DFT results

According to LAK on r2SCAN geometries, a Ga atom (bonded to 4 O; 3.63 Å from the defect) at an O vacancy holding one H (charge -1; as H on metal; the missing O was bonded to 1 In and 2 Ga; nearest metals Ga at 1.5 Å, Zn at 1.6 Å, Zn at 2.3 Å, Ga at 2.5 Å and Ga at 3.0 Å) in amorphous InGaZnO4 (remark: such values missed their lab check; a learned potential made the glass; metals trap two of the electrons, and in HSE06 such forms are almost never as stable as charge +1) has a nuclear quadrupole coupling constant C_Q of ⁷¹Ga of 16.1 MHz.